Computed values

amorphous InGaZnO4 with an amorphous SiO2 overlayer, Ga vacancy with added H (charge 0; 2.8 Å into the amorphous InGaZnO4 from the interface; nearest its centre are H at 0.6 Å, O at 1.4 Å and O at 1.9 Å) in a stack | PBEsol on HSE06 geometries (remark: atoms' shifts narrowly missed their lab check; one small model of the interface; includes a wider rearrangement of the stack) | initial-state O 1s binding-energy shift caused by the defect (one atom 1.4 Å from the defect's centre): 0.46 eV | initial-state O 1s binding-energy shift caused by the defect (one atom 1.9 Å from the defect's centre): -0.62 eV | initial-state O 1s binding-energy shift caused by the defect (one atom 2.2 Å from the defect's centre): 2.17 eV | initial-state O 1s binding-energy shift caused by the defect (one atom 2.3 Å from the defect's centre): 1.74 eV | initial-state Zn 2p binding-energy shift caused by the defect (one atom 2.8 Å from the defect's centre): 0.22 eV | initial-state In 3d binding-energy shift caused by the defect (one atom 2.9 Å from the defect's centre): 0.72 eV
gas-phase reaction Al(CH3CH(CH3)O)(CH3)2 + SiF(OH)(OSiH3)2 → Al(OSiF(OSiH3)2)(CH3CH(CH3)O)(CH3) + CH4, second reactant: a molecular model of a silanol beside a fluoride; surface modeled: silica | PBE0-D3(BJ)//ωB97X-D3(BJ) (remark: not checked against measurements; the new group bends back onto the metal, which a surface may not allow) | reaction enthalpy at 298 K: -176.2 kJ/mol